Computed values

Q: What does PBEsol give for the band of the bend of SiH bonded to Ge and two Si (2 modes per cell) at the reacting site before the step GeH3* → GeH* + H2(g) (at two bonded surface atoms (Ge-GeH3 and Ge-H)) on otherwise H-passivated (110) surface of Si (1.3 nm² cell) (remark: not checked against measurements)?
A: The infrared intensity (per cell, field normal to the surface) is 0.8 km/mol.

Q: What does r²SCAN+rVV10 give for the band of the bend of SiH bonded to two Cl and O (mixed with the skeletal bend at SiH bonded to two Cl and O; the higher in wavenumber of 2 such; one mode per cell) at the reacting site after the step O-H* + SiHCl3 → O-SiHCl2* + HCl on a-SiO2 (4.1 OH/nm²) (1.5 nm² cell) (remark: not checked against measurements; one small patch, and a learned potential made the glass; the product may have lower forms)?
A: The infrared intensity (per cell, field normal to the surface) is 1.9 km/mol.